First-principles data

We ran HSE06 on r2SCAN geometries on an O atom (bonded to 4 Zn; 2.86 Å from the defect) at an O vacancy holding one H (charge -1; as H on metal; the missing O was bonded to 2 In and 2 Zn; nearest metals Zn at 1.8 Å, In at 2.3 Å, In at 2.4 Å, Zn at 2.7 Å and Zn at 3.6 Å) in indium zinc oxide (amorphous, 1 In per 5 Zn) (remark: such values missed their lab check; a learned potential made the glass; it may ionize in a larger cell; metals trap two of the electrons, and in HSE06 such forms are almost never as stable as charge +1) and found that its nuclear quadrupole coupling constant C_Q of ¹⁷O is 1.67 MHz. We ran DFT (r2SCAN) on an O atom (bonded to 1 In and 2 Ga; 2.81 Å from the defect) at an O vacancy holding one H (charge -1; as H on metal; the missing O was bonded to 1 In and 2 Ga; nearest metals In at 1.8 Å, Ga at 2.0 Å, Ga at 2.2 Å, Ga at 3.3 Å and Ga at 3.5 Å) in indium gallium oxide (amorphous, 1 In per 5 Ga) (remark: not checked against measurements; a learned potential made the glass; metals trap two of the electrons, and in HSE06 such forms are almost never as stable as charge +1; without the cell's charged background, about 0.2 eV higher per unit of positive charge; with the core hole its sign may differ) and found that its initial-state ΔBE(O 1s) vs. the O mean in the defect-free film is -0.39 eV and its O 1s binding energy shift in the initial-state approximation, relative to the same atom without the defect is 0.04 eV.